Task: estimate the PBEsol result for BaRbCl3 in P4/mbm, No. 127.
Answer: energy of formation -2.29 eV per atom